DFT results

We ran r2SCAN+rVV10 on one Cu atom on substrate-free graphene with a V6 hole (one C6 ring removed) and one H attached to each of its 6 rim atoms (transition state for permeation through the layer) (remark: the spin state depends on the k-mesh; the top is a crossing of two electronic states) and found that its μ_Cu (Hirshfeld) is 0.15 μB and its M_tot is 0 μB.

When single Cu atom on freestanding pristine monolayer 1T-HfS₂ (transition state for permeation through the layer) is calculated with r2SCAN+rVV10 (remark: the spin state depends on the k-mesh), the μ_Cu (Hirshfeld) is 0.01 μB and the M_tot is 1 μB.